Calculated properties

Within a learned potential, quasi-harmonic to first order, on a structure that the potential relaxed and DFT didn't, PtRhCa2P2 [Pmc21] is found to have a mean linear thermal expansion at 300 K by a learned potential of 10.1 10⁻⁶/K, a mean Grüneisen parameter at 300 K by a learned potential of 1.44, a thermal pressure coefficient at 300 K by a learned potential of 2.82 MPa/K, a thermal expansion along a at 300 K by a learned potential of 20.5 10⁻⁶/K, a thermal expansion along b at 300 K by a learned potential of 1.0 10⁻⁶/K and a thermal expansion along c at 300 K by a learned potential of 8.7 10⁻⁶/K. Within a learned potential, quasi-harmonic to first order, on a structure that the potential relaxed and DFT didn't, sodium orthogermanate (Na4GeO4) [P-1] is found to have a mean linear thermal expansion at 300 K by a learned potential of 16.7 10⁻⁶/K, a mean linear thermal expansion from 300 to 1000 K by a learned potential of 18.6 10⁻⁶/K, a mean Grüneisen parameter at 300 K by a learned potential of 1.16 and a thermal pressure coefficient at 300 K by a learned potential of 2.89 MPa/K. pseudobrookite cobalt dititanate was studied in a learned potential, quasi-harmonic to first order, on a structure that the potential relaxed and DFT didn't, where its mean linear thermal expansion at 300 K by a learned potential equals 5.7 10⁻⁶/K, its mean linear thermal expansion from 300 to 1000 K by a learned potential equals 7.1 10⁻⁶/K, its mean Grüneisen parameter at 300 K by a learned potential equals 1.17, its thermal pressure coefficient at 300 K by a learned potential equals 3.19 MPa/K, its thermal expansion along a at 300 K by a learned potential equals 2.1 10⁻⁶/K and its thermal expansion along b at 300 K by a learned potential equals 7.6 10⁻⁶/K. Measurements on SiO2 (amorphous) find a linear thermal expansion coefficient of 0.5 10⁻⁶/K (298 K). Measurements on SiO2 (phase not stated) find a linear thermal expansion coefficient of 13.37 10⁻⁶/K (single crystal, in the basal plane, 273 to 353 K). Measurements on SiO2 (quartz, P3121) find a Grüneisen parameter of 0.68. silica (SiO2) [P3121] was studied in a learned potential, quasi-harmonic to first order, on a structure that the potential relaxed and DFT didn't, where its mean linear thermal expansion at 300 K by a learned potential equals 8.1 10⁻⁶/K, its mean linear thermal expansion from 300 to 1000 K by a learned potential equals 9.8 10⁻⁶/K, its mean Grüneisen parameter at 300 K by a learned potential equals 0.51, its thermal pressure coefficient at 300 K by a learned potential equals 0.99 MPa/K, its thermal expansion along a at 300 K by a learned potential equals 9.2 10⁻⁶/K and its thermal expansion along b at 300 K by a learned potential equals 9.2 10⁻⁶/K. Within a learned potential, quasi-harmonic to first order, on a structure that the potential relaxed and DFT didn't, Au7Pt [Fm-3m] is found to have a mean linear thermal expansion at 300 K by a learned potential of 12.0 10⁻⁶/K, a mean linear thermal expansion from 300 to 1000 K by a learned potential of 12.2 10⁻⁶/K, a mean Grüneisen parameter at 300 K by a learned potential of 2.78, a thermal pressure coefficient at 300 K by a learned potential of 6.81 MPa/K, a thermal expansion along a at 300 K by a learned potential of 12.0 10⁻⁶/K and a thermal expansion along b at 300 K by a learned potential of 12.0 10⁻⁶/K. yttrium monosulfide (YS) [Fm-3m] was studied in a learned potential, quasi-harmonic to first order, on a structure that the potential relaxed and DFT didn't, where its mean linear thermal expansion at 300 K by a learned potential equals 10.7 10⁻⁶/K, its mean linear thermal expansion from 300 to 1000 K by a learned potential equals 11.4 10⁻⁶/K, its mean Grüneisen parameter at 300 K by a learned potential equals 1.87, its thermal pressure coefficient at 300 K by a learned potential equals 3.42 MPa/K, its thermal expansion along a at 300 K by a learned potential equals 10.7 10⁻⁶/K and its thermal expansion along b at 300 K by a learned potential equals 10.7 10⁻⁶/K. Within a learned potential, quasi-harmonic to first order, on a structure that the potential relaxed and DFT didn't, Ti3GaN2 [P63/mmc] is found to have a mean linear thermal expansion at 300 K by a learned potential of 7.6 10⁻⁶/K, a mean linear thermal expansion from 300 to 1000 K by a learned potential of 8.9 10⁻⁶/K, a mean Grüneisen parameter at 300 K by a learned potential of 1.56, a thermal pressure coefficient at 300 K by a learned potential of 4.30 MPa/K, a thermal expansion along a at 300 K by a learned potential of 8.0 10⁻⁶/K and a thermal expansion along b at 300 K by a learned potential of 8.0 10⁻⁶/K. Within a learned potential, quasi-harmonic to first order, on a structure that the potential relaxed and DFT didn't, TiMnCa4O8 [P-1] is found to have a mean linear thermal expansion at 300 K by a learned potential of 11.4 10⁻⁶/K, a mean linear thermal expansion from 300 to 1000 K by a learned potential of 13.0 10⁻⁶/K, a mean Grüneisen parameter at 300 K by a learned potential of 1.90 and a thermal pressure coefficient at 300 K by a learned potential of 5.20 MPa/K.